DFT results

compound; symmetry; system; theory; remark; result
a-InGaZnO4 (cooling rate 3 K/ps); -; "O atom (bonded to 1 In, 1 Ga and 1 Zn; 3.84 Å from the defect) at interstitial H (charge +1; as a hydroxyl; nearest metals In at 2.5 Å, In at 2.7 Å, In at 2.7 Å, Zn at 2.7 Å and Ga at 2.7 Å)"; DFT-r2SCAN; "not checked against measurements; a learned potential made the glass; without the cell's charged background, about 0.2 eV higher per unit of positive charge; with the core hole its sign may differ"; "ΔEB(O 1s, initial state) with respect to the pristine-film O average -0.07 eV; O 1s binding energy shift without final-state effects, relative to the same atom in the absence of the defect 0.26 eV"
alpha-quartz SiO2; P3_221; Sn_Si-F_O pair, charge 0, spin 1/2, about C1 symmetry, nucleus: O with 1 Si at 1.59 Å and 1 Sn at 1.97 Å, 1.97 Å from the atom with the most spin; DFT-HSE06; -; p-projected spin magnetization within the atom's PAW sphere 0.080 electrons